Computed values

Task: estimate the r2SCAN-D4//ωB97X-D3(BJ) result for the gas-phase dissociative ionization e⁻ + GeMe2Et → GeMeEt + CH3⁺ + 2 e⁻ (remark: not checked against measurements).
Answer: thermochemical onset at 0 K 12.21 eV